First-principles data

In4Al4SnSiTe8 (space group P-4, tetragonal) / r2SCAN+rVV10 / magnetic moment 0.00 μB per atom
BaInP2N5 (space group P212121, orthorhombic) / r2SCAN+rVV10 / density ρ 5.10 g/cm³ / signed distance to the hull of all other phases (positive above) 38 meV atom⁻¹ / energy of cohesion 4.86 eV per atom
Zn3HfTaN5 (space group P21, monoclinic) / r2SCAN / density ρ 8.06 g/cm³ / signed distance to the hull of all other phases (positive above) 19 meV atom⁻¹ / energy of cohesion 5.13 eV per atom
KVMo2Se6 (space group P-62m, hexagonal), temperature: 300 / r2SCAN / lattice thermal conductivity κL in the c direction at 300 K from the phonon BTE with the r2SCAN functional 0.58 W m⁻¹ K⁻¹
RhIrO4(102) slab (space group P-421m, tetragonal) / r2SCAN / work function Φ 5.52 eV
Sr2CaPbSe4 (space group P4/mmm), (110) surface / r2SCAN+rVV10 / γ_surf 0.67 J m⁻²
MgSnGe2Se4 (space group P-4m2, tetragonal) / HSE06 with spin-orbit coupling / SOC-included electronic gap at the HSE06 level 0.00 eV / topologically nontrivial band gap calculated with HSE06 0.00 eV
Be2AlVO6 (space group C2, monoclinic), temperature: 300, grain: 20 / HSE06 / phonon thermal conductivity along c at 300 K from Boltzmann transport calculations with the HSE06 hybrid functional 19.04 W m⁻¹ K⁻¹
LiInP (space group P63/mmc, hexagonal) / ensemble Monte Carlo (on r2SCAN's valleys corrected by HSE06) (remark: with couplings borrowed from higher states) / electron drift velocity reduction from E_peak to 2E_peak 1 % / electron vd,max 0.56 10⁷ cm/s / field strength at which the electron drift velocity rises to 90% of its maximum 53 kV/cm / longitudinal electron mobility (∥ E, Monte Carlo) 240 cm²/(V s) / ensemble-averaged electron energy at a field strength of 100 kV/cm 0.090 eV / average electron velocity over the first 50 nm at 100 kV/cm 0.53 10⁷ cm/s
NaMoO2 (space group P63/mmc) / r2SCAN+U / maximum atomic magnetic moment μ_max 1.75 μ_B / magnetization 0.00 T / ferromagnetic stabilization energy relative to the lowest competing magnetic order -131 meV per magnetic atom
MgNiO2 (space group I41/amd, tetragonal), temperature: 300 / Boltzmann equation in r2SCAN+U / average frequency-normalised phonon broadening at 300 K from r2SCAN+U Boltzmann transport calculations 1.00 % / wave-like tunneling fraction of the lattice thermal conductivity at 300 K from the Boltzmann transport equation with r2SCAN+U 1.00 %
indium monosulfide (space group C2/m, monoclinic) / TASK / excess of the minimum direct energy gap over Eg (DFT, TASK functional) 0.21 eV
LiMgPdAgSb2 (space group Pmm2) / r2SCAN+rVV10 / ΔHf -0.44 eV per atom
HgCd2SeS2 (space group Cmc21, orthorhombic) / r2SCAN+rVV10 / bulk modulus K 59 GPa
hexagonal NiSe (space group P63/mmc), (10-11) surface / r2SCAN / γ_surf 0.70 J m⁻²
PrZn3P3(10-10) slab (space group P63/mmc, hexagonal) / r2SCAN (remark: 4f levels left out) / IP 4.50 eV
Sc3HfN4 (space group I4/mmm, tetragonal) / r2SCAN, from the Fermi surface / mean plasma energy ħω_p 5.10 eV
P4Se3 (space group P21/m) / Boltzmann transport at a constant relaxation time (r2SCAN's bands fitted to HSE06's, with spin-orbit coupling) / power factor S²σ at optimal electron doping at 600 K for a relaxation time of 10 fs 22.6 μW/(cm K²) / (S²σ)_max for electron doping along the highest-PF axis (CRTA, τ = 10 fs, T = 600 K) 28.3 μW/(cm K²) / p-type power factor maximised over carrier concentration at 600 K for a 10 fs scattering time 27.8 μW/(cm K²) / maximum p-type power factor along the best axis at 600 K (τ = 10 fs) 43.8 μW/(cm K²) / electron transport effective mass at 600 K and a carrier density of 10²¹ cm⁻³ 1.92 m_e / S (n-type, 10²¹ cm⁻³, 600 K, constant τ) -116 μV K⁻¹
Sc2Ti5O13 (space group C2/c, monoclinic) / r2SCAN / bulk modulus K 199 GPa
Li6TaTe4I3 (space group R3, rhombohedral) / PBE0 / calculated direct band gap 3.45 eV / density ρ 4.08 g/cm³ / signed distance to the hull of all other phases (positive above) 68 meV atom⁻¹
Mg15CoO16 (space group P4/mmm, tetragonal) / r2SCAN+U / mean free path at which the normalized cumulative κph reaches 0.5 at 300 K in r²SCAN+U BTE calculations 185.0 nm / r2SCAN+U isotope effect P = κ_pure/κ_nat − 1 on the lattice thermal conductivity at 300 K 5.2 %
Y4InN3 (space group P63/mmc, hexagonal) / phonons alone in r2SCAN, at 300 K / electron MFP at 300 K from r²SCAN 9.7 nm
zinc tin nitride(001) slab (space group P-4m2, tetragonal) / r2SCAN (remark: may be polar) / γ_surf 1.44 J m⁻²
K2GeH2 (space group P-1, triclinic) / r2SCAN, for the best-conducting or the mean polarisation / interband onset energy (interband ε₂ = 1, best-conducting or average polarisation) 3.45 eV / lowest plasmon energy for the electric field along the most conductive direction or averaged over directions 1.61 eV
DyInI3Br (space group P-1) / r2SCAN+rVV10 / bulk modulus K 11 GPa
Cu2MgTiO4 (space group C2/m, monoclinic), temperature: 300 / Boltzmann equation in r2SCAN+U / directionally averaged κL at 300 K (BTE, r2SCAN+U) 8.99 W m⁻¹ K⁻¹ / r2SCAN+U BTE phonon thermal conductivity κph in the direction of poorest heat conduction at 300 K 6.17 W m⁻¹ K⁻¹ / r2SCAN+U Boltzmann-transport phonon thermal conductivity anisotropy factor (highest/lowest direction) at T = 300 K 2.04 / average frequency-normalised phonon broadening at 300 K from r2SCAN+U Boltzmann transport calculations 5.11 % / wave-like tunneling fraction of the lattice thermal conductivity at 300 K from the Boltzmann transport equation with r2SCAN+U 5.49 %
HoPdGa(100) slab (space group Pnma, orthorhombic) / r2SCAN / γ_surf 1.41 J m⁻²
Pd2SeI2 (space group P41212, tetragonal) / r2SCAN / calculated direct band gap 0.90 eV
zinc-blende beryllium telluride, carriers: both / a thermal average over PBEsol's bands (fitted to HSE06's, with spin-orbit coupling) / HSE06 hole conductivity mass m*_cond 0.391 m_e
WMoO6 (space group P1, triclinic) / r2SCAN+U / magnetic moment 0.00 μB per atom
Pb2SeS(10-17) slab (space group R-3m, rhombohedral) / r2SCAN / γ_surf 0.30 J m⁻²
SrCa3Al2Ge2O12 (space group Pm, monoclinic) / r2SCAN+rVV10 / ΔHf -2.74 eV per atom